Calculated properties

According to SCAN0, Ca6Se4S (C2) (remark: doubtful: it includes the strain energy of another functional's geometry) has an energy relative to the composition-weighted average of Ca6S5 and Ca6Se5 in their C2/m forms of 4.724 meV per atom.